non-crystalline InGaZnO4 formed by cooling at 270 kelvin per picosecond, O atom (neighbours Ga at 1.86 Å (which has 4 O), Zn at 1.96 Å (5 O), In at 2.22 Å (6 O), In at 2.30 Å (5 O); 1.55 Å from the defect) at an O vacancy (charge +2; the missing O was bonded to 3 In and 1 Zn; nearest metals In at 1.8 Å, Zn at 2.2 Å, In at 2.4 Å, In at 2.6 Å and Zn at 3.3 Å) / LAK on r²SCAN geometries (remark: such values missed their lab check; a learned potential made the glass; includes a lasting rearrangement of the glass; the sign means little, as η is near 1) / quadrupole coupling C_Q of ¹⁷O: -1.97 MHz / field-gradient asymmetry η: 0.82